Simulation summary

* gadolinium phosphide (GdP5) [P2_1/m], (001) surface plane, 15.5 Å thick film: DFT-r2SCAN electron affinity χ 4.7 eV
* Hf9In2Al [P4/mmm], neutral In vacancy, 24-atom cell, from the pure elements: optB88-vdW (remark: doubtful: it includes the strain energy of another functional's geometry) energy of formation 3.1 eV
* As10Te3 [R-3m], neutral V_As (site 1 of 5), supercell size: 52 atoms, chemical potential limit: As-rich: PET-MAD-S 1.6 (machine-learned potential) (remark: doubtful: it includes the strain energy of another functional's geometry) energy of formation 1.1 eV
* PdAuAgCu [P4mm], Zn substituting for Au, 1 in 8: DFT-HSE06 density of states N(E) averaged over approximately E_F ± 0.4 eV 0.216 states/eV per atom
* Cu2Al2S3Se [C2], Co_Cu, 1-in-8 replacement: r2SCAN+rVV10 ΔE_sub 0.6 eV
* intermetallic TaNbAu2 [Cmm2], (010) surface plane, 6.3 Å thick film: DFT-PBEsol specific surface energy 2.0 J m⁻²
* K2LaO6I [Fm-3m], N_O, x_N = 16.7%: DFT-r2SCAN total spin moment per cell 1 Bohr magnetons, largest local magnetic moment (spin contribution) 0.673 Bohr magnetons
* TaNb4CN4 [I4mm], (110) surface, 6.6 Å film: HSEsol (remark: doubtful: the k-mesh, or the interpolation on it, may be too coarse) vacuum work function 2.9 eV
* lead cadmium sulfide (Pb5CdS6) [P-3m1], (10-10) surface plane, 3.6 Å thick film: DFT-HSE06 electron affinity χ 3.4 eV
* indium gallium aluminum arsenide (InGa4Al2As7) [R3m], neutral Al_Ga (site 4 of 4), 42-atom simulation cell, with respect to the elemental phases: DFT-r2SCAN energy of formation -0.4 eV
* Y2ZnAl3 [Fmmm], neutral Y vacancy (next to 8 Al, 2 Y and 4 Zn), 36-atom cell, from the pure elements: DFT-HSE06 (remark: doubtful: it includes the strain energy of another functional's geometry) energy of formation 3.3 eV
* CaF2 [Fm-3m], Gd substituting for Ca, 1 in 8: DFT-PBEsol ΔE_sub 2.0 eV
* lithium titanium oxide (Li3Ti4O8) [C2/m], Hf_Ti (site 1 of 3), x_Hf = 25%: DFT-r2SCAN a-axis lattice constant 8.144 Å, lattice parameter b 8.458 Å, c-axis lattice parameter 5.781 Å, average distance from the dopant site to its 6 nearest neighbors 2.086 Å, atomic volume change ΔΩ/Ω_0 4.594 %
* intermetallic TaZn2Al5 [C2/m], Hf_Ta, 1-in-4 replacement: DFT-HSE06 (remark: doubtful: it includes the strain energy of another functional's geometry) ΔE_sub -0.5 eV
* intermetallic Y2Rh3Cu [R-3m], neutral V_Rh, 24-atom supercell: DFT-HSE06 density of states N(E) averaged over approximately E_F ± 0.4 eV 0.522 states/eV per atom
* Ca2Pd6Ga [C2/m]: r2SCAN+rVV10 density of states N(E) averaged over approximately E_F ± 0.4 eV 0.351 states/eV per atom